DFT results

Within r2SCAN+U, triclinic Cr2V8O11 in P-1 is found to have a calculated least direct gap of 1.17 eV.